Calculated properties

| Crystal | Space group | System | Functional | Remark | Result | measured |
|---|---|---|---|---|---|---|
| Tl2TcI2Cl4 | C2/m | - | r2SCAN + SOC | - | technetium orbital moment m_orb for the [−0.13 −0.23 1] spin direction 0.046 Bohr magnetons; chlorine orbital moment m_orb for the [−0.13 −0.23 1] spin direction 0.002 Bohr magnetons; technetium orbital moment m_orb for the [−0.02 1 0.18] spin direction 0.044 Bohr magnetons; chlorine orbital moment m_orb for the [−0.02 1 0.18] spin direction 0.002 Bohr magnetons | - |
| InPdEr | P-62m | - | r2SCAN | - | energy of the lowest-lying plasmon 12.34 eV | - |
| IrCo3La2Si4 | P-4m2 | 193Ir Mössbauer spectroscopy | r2SCAN | - | Ir quadrupole splitting -0.73 mm/s; electric field gradient (EFG) V_zz at iridium nuclei -4.15 ×10²¹ V/m²; Ir quadrupolar asymmetry parameter η_Q 0.94 | - |
| SrPt2CuGa | I-4m2 | - | r2SCAN | - | electric field gradient (EFG) V_zz at platinum nuclei -14.7 ×10²¹ V/m²; Pt quadrupolar asymmetry parameter η_Q 0.18 | - |
| Sc2GeO5 | C2/c | conduction-band electrons | HSE06 + SOC | - | thermoelectric power (TEP) at 300 K with doping of 1e+21 per cubic centimetre -29 μV K⁻¹ | - |
| SnCa4As | P4/mmm | - | r2SCAN | - | electronic DOS g(E_F) 0.26 per eV per atom; band value of the electronic specific heat coefficient 3.66 mJ/(mol K²) | - |
| m-HfO2 | - | C(O)–Ba(Hf) pair | HSE06 | the host may rearrange around Ba_Hf–C_O(+6); Ba_Hf–C_O(+6) may not be converged; the host may rearrange around Ba_Hf(+1); a lower state of Ba_Hf(+1) may be missing; the host may rearrange around C_O(+6); C_O(+6) may not be converged | E_bind (Fermi level at the host's own trapped hole's level, positive if bound) 1.28 eV | - |
| Ir2MgLa2 | C2/c | - | r2SCAN | - | electric field gradient (EFG) V_zz at iridium nuclei -32.4 ×10²¹ V/m²; Ir quadrupolar asymmetry parameter η_Q 0.57; magnitude of C_Q(Ir) 640 MHz; position of the highest-frequency peak in the iridium NQR spectrum 337 MHz | - |
| Fe2GeO5 | Cmcm | - | r2SCAN + SOC | - | anisotropy constant K 0.34 MJ/m³; magnetic anisotropy ΔE 0.095 meV per magnetic atom | - |
| PtRuSc2 | P4/mmm | - | r2SCAN | - | electric field gradient (EFG) V_zz at platinum nuclei 21.6 ×10²¹ V/m²; Pt quadrupolar asymmetry parameter η_Q 0.00 | - |
| IrVTaTi | Pmmm | - | r2SCAN | - | magnitude of C_Q(Ta) 816 MHz; position of the highest-frequency peak in the tantalum NQR spectrum 175 MHz | - |
| Al4ZnFe7 | P-3m1 | - | r2SCAN | - | Fermi-level spin polarization -27 % | - |
| D019 PtCo3 | - | - | r2SCAN + SOC | - | anisotropy constant K -2.82 MJ/m³; magnetic anisotropy ΔE -0.28 meV per magnetic atom | magnetic anisotropy constant 2 MJ/m³ (hcp, uniaxial Ku, rounded to one digit) |
| rhombohedral perovskite AlLaO3 | - | H(i)–N(O) pair | PBE0 | the host may rearrange around N_O–H_i(+2) | charge-state transition level (4+/2+) referenced to the VBM 1.34 eV; charge-state transition level (2+/0) referenced to the VBM 1.45 eV | - |
| W3Se2S4 | P3m1 | holes | r2SCAN + SOC | The undoped crystal's own electrons and holes change the coefficient by 10 μV/K or more up to 10¹⁹ per cm³ at 900 K, and the second set's often at heavier doping and lower temperature too. Those values hang on the gap, and on giving electrons and holes the same relaxation time. r2SCAN usually makes a gap too narrow. HSE06 gives these bands a gap of 1.06 eV | maximum PF/τ at 300 K 2.7 ×10¹⁰ W/(m K² s); maximum PF/τ at 600 K 7.3 ×10¹⁰ W/(m K² s); maximum PF/τ at 900 K 16 ×10¹⁰ W/(m K² s) | - |
| In4AuRh2 | R-3m | - | r2SCAN | - | electric field gradient (EFG) V_zz at gold nuclei -40.6 ×10²¹ V/m²; Au quadrupolar asymmetry parameter η_Q 0.00; magnitude of C_Q(Au) 537 MHz; position of the highest-frequency peak in the gold NQR spectrum 268 MHz | - |
| AlPdIrTi | I-4m2 | - | r2SCAN | - | electric field gradient (EFG) V_zz at iridium nuclei -10.9 ×10²¹ V/m²; Ir quadrupolar asymmetry parameter η_Q 0.00 | - |
| film of amorphous gallium niobate on 4H-SiC | - | - | r2SCAN | a learned potential made the glass | density of the dielectric 4.200 g/cm³; insulator's high-frequency relative permittivity ε_∞ 3.616 | - |
| Sr2SiSe2S2 | P21/m | - | r2SCAN+rVV10 and r2SCAN | - | hole-polaron mass m_pol 1.8 m_e | - |
| Ir3MnSc2 | P63/mmc | - | r2SCAN + SOC | - | anisotropy constant K 0.13 MJ/m³; magnetic anisotropy ΔE 0.077 meV per magnetic atom | - |
| FeCo2NiSe6 | R3 | - | r2SCAN | - | magnetic ordering (Curie) temperature 71 K; MFA critical temperature T_c 97 K; Weiss constant θ 49 K | - |
| ZrBaO3 | I4/mcm | K(Ba) defect, at the defect's most favorable μ limit | r2SCAN with HSE06 band edges | - | defect formation energy with E_F halfway between the VBM and CBM -0.60 eV | - |
| Bi2AuPd2 | P4/mbm | - | r2SCAN | - | electric field gradient (EFG) V_zz at gold nuclei 18.8 ×10²¹ V/m²; Au quadrupolar asymmetry parameter η_Q 0.00 | - |
| KZn2(BO3)Cl2 | R32 | at 300 K | r2SCAN | - | lattice contribution to the thermal conductivity parallel to a 1.8 W/mK; lattice contribution to the b-axis thermal conductivity 1.8 W/mK; κ_ph ∥ c 0.93 W/mK | - |